DFT results

Compound  System  Functional  Remark  Result
a-InGaZnO4 (low density, 5.53 g/cc)  O atom (neighbours Ga at 1.82 Å (which has 4 O), In at 2.04 Å (5 O), In at 2.26 Å (4 O); 3.21 Å from the defect) at an O vacancy (charge 0; the missing O was bonded to 2 In and 1 Ga; nearest metals In at 1.9 Å, In at 2.0 Å, Ga at 2.9 Å, Zn at 3.9 Å and Zn at 4.0 Å), broadening of 1 eV, energy axis shifted so the ZnO peak matches experiment  r2SCAN with half a core hole  such values missed their lab check; a learned potential made the glass  oxygen K-edge XAS onset (0.25 Mb cross-section threshold) 531.31 eV; O K-edge absorption centroid position in the 528–548 eV window 538.75 eV; energy position of peak 1 of 3 in the O K-edge X-ray absorption near-edge structure 536.3 eV; energy of the 2nd of 3 peaks in the O K-edge XANES 538.2 eV; E_peak (O K-edge absorption, peak 3 of 3) 544.0 eV
hydroxylated monoclinic HfO2(-111), with 2.3 terminal OH and 2.3 bridging OH per nm²  reaction O-H* + O-ZrCl3* → (O)2ZrCl2* + HCl (later ligand exchange; following O-H* + ZrCl4 → O-ZrCl3* + HCl; the grafted Zr is bonded to two O and one OH of the surface), 1.31 nm² cell  HSE06-D3(BJ)//r2SCAN+rVV10  -  theoretical pre-reaction bandgap of the thin slab with surface states included 5.79 eV; slab HOMO energy vs. vacuum before reaction -8.49 eV; lowest unoccupied energy level of the starting slab with respect to vacuum -2.70 eV; theoretical gap between the highest occupied and lowest unoccupied levels of the thin slab at the transition state (surface states included) 5.54 eV; theoretical electronic gap of the thin slab model with its surface states following the reaction and release of any volatile product 5.33 eV; highest occupied level of the slab relative to the vacuum level after the reaction and removal of any gaseous product -8.56 eV